First-principles data

compound & system & functional & remark & q_Bader(adsorbate), summed over its original atoms [e] & Φ(with adsorbate) − Φ(without adsorbate) [eV] \\
\hline
SO2Cl2 adsorbate on the clean (111) surface of copper & coverage 1.14 per nm², reacted: split into SO2 (on Cu) and 2 × Cl (on Cu), 2 S-Cl bonds opened & r²SCAN+rVV10 & - & -1.57 & -0.12 \\
SiH3Cl adsorbate on the clean (0001) surface of ruthenium & coverage 0.99 per nm², reacted: split into SiCl (on Ru) and 3 × H (on Ru), 3 Si-H bonds opened & r²SCAN+rVV10 & - & -0.07 & 0.00 \\
MoOCl4 on Ta-ended bare θ-TaN(0001) & coverage 1.12 per nm², reacted: split into MoCl2 (on Ta), O (on Ta) and 2 × Cl (on Ta), 1 Mo-O and 2 Mo-Cl bonds opened & r²SCAN+rVV10 & the surface is metastable, as it has a lower form & -3.62 & -1.11 \\